Calculated properties

Task: estimate the revPBE result for ScBiO2S (No. 107).
Answer: computed band gap 1.59 eV

Q: What does PBEsol give for W12TaMo (No. 2)?
A: The volume is 15.8 Å³/atom.

Q: What does LDA give for InB6N7 (No. 42) (remark: doubtful: it includes the strain energy of another functional's geometry)?
A: The energy of formation is -1.11 eV/atom.

Q: What does MS2 give for CoNiAl2 (No. 123)?
A: The net moment is 0.27 μB/atom.

Task: estimate the LDA result for PdAgAl4 (No. 166) (under 7.5 GPa).
Answer: density of states within about 0.2 eV of the Fermi level 0.333 states/eV per atom

Task: estimate the revPBE+D3(BJ) result for a nanosheet of ZnCl2.
Answer: lowest optical phonon at the zone centre (negative if imaginary) 119.0 cm⁻¹

Q: What does GW (G₀W₀@PBE) give for ordered ZnSn0.5Si0.5O3 (No. 146)?
A: The computed smallest direct gap is 4.419 eV.

Q: What does PBE give for SrGa2O4 (Cc)?
A: The mean electron mass is 0.36 m_e.

Task: estimate the PBE result for AuHg3 (No. 221).
Answer: volume 22.6 Å³/atom

Task: estimate the PBEsol result for ordered Hf0.25Zr0.75O2 (No. 25) (remark: doubtful).
Answer: hole mass (harmonic mean over directions) 1.721 m_e

Q: What does PBE give for MgCu2SiO4 (No. 164) (under 4 GPa)?
A: The volume is 10.7 Å³/atom.

Task: estimate the PW91 result for Al (No. 167).
Answer: density of states within about 0.2 eV of the Fermi level 0.418 states/eV per atom

Q: What does PET-OMAD-S (machine-learned potential) give for YAl2GaN4 (No. 139)?
A: The bulk modulus is 192 GPa.

Task: estimate the PBE result for IrAl5Cu (P-6m2).
Answer: density of states within about 0.4 eV of the Fermi level 0.405 states/eV per atom

Q: What does PBE give for LuNi3Al2 (P6/mmm)?
A: The lattice constant a is 5.160 Å and the lattice constant c is 3.788 Å.

Q: What does MACE-MPA-0 (machine-learned potential) give for CuAlSi2O6 (No. 15)?
A: The volume is 14.4 Å³/atom.